{"compound": "gas-phase reaction HCl + SiH(OSiH3)3 → H2 + SiCl(OSiH3)3", "system": "second reactant: a molecular model of a hydride; surface modeled: silica", "method": "ωB97X-D3(BJ)", "ΔS_r(T = 298 K, P = 1 bar) [J/(mol K)]": -14.4}